DFT results

wurtzite aluminum nitride [P6$_{3}$mc], Hf atom occupying an Al lattice site next to a Zn atom occupying an Al lattice site, charge -1, spin 1/2, about Cs symmetry, nucleus: N with 4 Al at 1.87 to 1.90 Å, 3.66 Å from the atom with the most spin, mean of 2 alike / PBEsol on HSE06 geometries / ¹⁴N isotropic hyperfine coupling constant 17.0 MHz / axial part b of the ¹⁴N hyperfine interaction (A∥ = a$_{iso}$ + 2b) 0.81 MHz / spin density integrated over the atom's Voronoi cell 0.033 electrons